Task: estimate the HISS result for tetragonal magnesium silver gallium telluride (Mg₂AgGaTe₄) (I4̄2m) (+4.5% [001] uniaxial strain).
Answer: lowest optical phonon frequency at Γ (imaginary shown as negative) 45.39 1/cm

Q: What does r²SCAN give for hexagonal intermetallic SrIn₅ (P6/mmm) (sheared by +3.38% between the [112̄0] and [0001] axes)?
A: The lowest optical phonon frequency at Γ (imaginary shown as negative) is 39.40 1/cm.

Q: What does GGA-PBEsol give for monoclinic LaAuSO₂ (P2₁)?
A: The lowest optical phonon frequency at Γ (imaginary shown as negative) is 43.82 1/cm.

Task: estimate the GGA-PBEsol result for PtPb2 (Fm-3m).
Answer: lowest optical phonon frequency at Γ (imaginary shown as negative) 94.98 1/cm

Q: What does r²SCAN give for orthorhombic ordered Al₁.₅Ga₀.₅CO (Fmm2)?
A: The lowest optical phonon frequency at Γ (imaginary shown as negative) is 166.1 1/cm, the ε_∞ (isotropic average) is 5.218 and the isotropically averaged refractive index n(λ → ∞) is 2.284.

Task: estimate the GGA-PBEsol result for tetragonal intermetallic MoV₄ (I4/m) (keeping the MoFe₄ lattice).
Answer: lowest optical phonon frequency at Γ (imaginary shown as negative) 230.8 1/cm

Task: estimate the MACE-MPA-0 (machine-learned potential) result for hexagonal Pt₃Ni₃Ge₂Si (P6̄2m).
Answer: lowest optical phonon frequency at Γ (imaginary shown as negative) 69.89 1/cm

Q: What does BEEF-vdW give for trigonal ZnIn₂GeO₆ (P3̄m1) (keeping the ZnGa₂GeO₆ lattice)?
A: The lowest optical phonon frequency at Γ (imaginary shown as negative) is -38.10 1/cm.

Task: estimate the r²SCAN result for Rh2Sn3Pb (Fmm2).
Answer: lowest optical phonon frequency at Γ (imaginary shown as negative) 81.46 1/cm

Q: What does PET-OMAD-S (machine-learned potential) give for tetragonal Si₅C₃Ge₂ (I4̄m2) (+1.6% (001) biaxial strain)?
A: The lowest optical phonon frequency at Γ (imaginary shown as negative) is 75.81 1/cm.

Q: What does PET-OMat-S (machine-learned potential) give for cubic intermetallic V₂Pd (Fd3̄m)?
A: The lowest optical phonon frequency at Γ (imaginary shown as negative) is 125.0 1/cm.

Q: What does r²SCAN give for trigonal lanthanum titanium bismuth oxide (LaTiBiO₆) (P312) (keeping the LaZrBiO₆ lattice)?
A: The lowest optical phonon frequency at Γ (imaginary shown as negative) is 55.78 1/cm.